RPBE//rev-vdW-DF2 run on Ir(cod)(Cp)* + O* → Ir(cyclo-CH2CH2CHCHCH2CHCHCH)(Cp)* + OH* step on Ir(100), cod: 1,5-cyclooctadiene finished: Ea relative to separately adsorbed reactants = 1.38 eV